With r²SCAN on r²SCAN+rVV10 geometries, we obtain for a freestanding polar orthorhombic (Pmn2_1) HfO$_{2}$ (011) slab with 5 cation layers (indices for (a, b, c) = (3.4, 5.1, 3.8) Å, substitutional NH on O sites, 2 per 43 Å² on each side) (remark: not checked against measurements; it may have no barrier to the lower form; sensitive to the arrangement of H; only metastable) a vacuum level of the positively polarized surface relative to the negatively polarized surface of -2.17 eV.